| crystal | space group | case | method | remark | result |
|---|---|---|---|---|---|
| HfZrTiPd4As4 | Pm | holes | r2SCAN + SOC | The undoped crystal's own electrons and holes change the coefficient by 10 μV/K or more up to 10²⁰ per cm³ at 300 K, up to 10²¹ at 600 K and up to 10²¹ at 900 K, and the second set's often at heavier doping and lower temperature too. Those values hang on the overlap, and on giving electrons and holes the same relaxation time. r2SCAN can close a real gap. HSE06 gives these bands no gap | thermopower S with 1e+18 carriers/cm³ at 900 K 24 μV K⁻¹; thermopower S with 1e+19 carriers/cm³ at 900 K 25 μV K⁻¹; thermopower S with 1e+20 carriers/cm³ at 900 K 30 μV K⁻¹; thermopower S with 1e+21 carriers/cm³ at 900 K 61 μV K⁻¹ |
| Rb2PoSe4 | C2/m, No. 12 | at 300 K | r2SCAN+rVV10 | - | phonon frequency at which cumulative κ_lat reaches 50% of the total 31 cm⁻¹; phonon frequency at which cumulative κ_lat reaches 90% of the total 89 cm⁻¹ |
| ordered Ga0.5Al1.5O3 | R-3, No. 148 | - | r2SCAN meta-GGA | - | rms vibrational amplitude of gallium along a single axis at T = 0 K 0.034 angstrom; rms vibrational amplitude of aluminum along a single axis at T = 0 K 0.041 angstrom; rms vibrational amplitude of oxygen along a single axis at T = 0 K 0.048 angstrom |
| AgAlCr4S8 | F-43m | - | r2SCAN and PBEsol+U | - | 11 component of the elastic stiffness tensor in Voigt notation 134 GPa; 12 component of the elastic stiffness tensor in Voigt notation 72.0 GPa; 44 component of the elastic stiffness tensor in Voigt notation 43.1 GPa |
| Sr2CoMoO6 | P-1 | - | r2SCAN+U | - | magnetization M 0.00 μB per atom |
| Y2Se2S | Immm, No. 71 | at 300 K | r2SCAN+rVV10 | - | a-axis lattice thermal conductivity of a single 100 nm grain 6.9 W m⁻¹ K⁻¹; κL along b in a single 100 nm grain 6.7 W m⁻¹ K⁻¹; phonon thermal conductivity in the c direction inside one 100 nm grain 2.3 W m⁻¹ K⁻¹ |
| CsC10 | Im-3, No. 204 | at 300 K | r2SCAN meta-GGA | - | size of cubic forces relative to harmonic forces in per cent for classical thermal motion 9; four-phonon share of heat-carrying phonon scattering in per cent 8; wave-like tunneling share of κL in percent 23 |
| clinopyroxene CaMgGe2O6 | - | free carriers (electrons) | HSE06 + SOC | - | maximum S²σ/τ at room temperature 2.6 ×10¹⁰ W/(m K² s); maximum S²σ/τ at 600 K 7.3 ×10¹⁰ W/(m K² s); maximum S²σ/τ at 900 K 13 ×10¹⁰ W/(m K² s) |
| CaYBiSe4 | P2/m, No. 10 | - | HSE06 + SOC | - | thermopower of the undoped material at 900 K assuming DOS-proportional scattering -440 μV K⁻¹ |
| BaSc2S4 | Pnma, No. 62 | at 600 K | r2SCAN meta-GGA | - | lattice heat conductivity 1.8 W m⁻¹ K⁻¹; lattice contribution to thermal conductivity in the isotopically pure limit 1.8 W m⁻¹ K⁻¹; lattice thermal conductivity κL for 100 nm grains 1.5 W m⁻¹ K⁻¹; phonon thermal diffusivity Dph 1.0 mm²/s; constant-volume heat capacity 1.77 MJ/(m³ K); Cv-weighted anharmonic phonon linewidth as % of frequency 3.3 |
| SrZnO2 | Pnma, No. 62 | - | r2SCAN meta-GGA | - | isotropic average of the static dielectric tensor 13.0; mean polar optical phonon energy 58 meV; mean phonon frequency 34 meV |
| CaAl2S4 | Pnma, No. 62 | - | r2SCAN meta-GGA | - | first moment of the normalized calcium partial phonon density of states 182 cm⁻¹; first moment of the normalized aluminum partial phonon density of states 297 cm⁻¹; first moment of the normalized sulfur partial phonon density of states 252 cm⁻¹ |
| CdZnS2 | I-42d | electrons | HSE06 + SOC | - | maximum S²σ/τ at room temperature 1.7 ×10¹⁰ W/(m K² s); maximum S²σ/τ at 600 K 4.8 ×10¹⁰ W/(m K² s); maximum S²σ/τ at 900 K 8.6 ×10¹⁰ W/(m K² s) |
| MgSb2Se4 | C2/m, No. 12 | - | r2SCAN and r2SCAN+rVV10 | - | ε(0) 20.6 |
| CrWO4 | Cmmm, No. 65 | at 300 K | r2SCAN+U | - | median vg (heat carriers, lowest-κ direction) 2.6 km/s; median lifetime of phonons carrying heat along the worst-conducting direction 25 ps |
| SrAu2Se2 | I41/amd, No. 141 | at 300 K | r2SCAN+rVV10 | - | median vg (heat carriers, lowest-κ direction) 0.67 km/s; median lifetime of phonons carrying heat along the worst-conducting direction 4.8 ps |